Computed values

crystal  symmetry  theory  formation enthalpy [eV atom⁻¹]
In2BiSbSe4  #10  DFT-HSE06  -0.3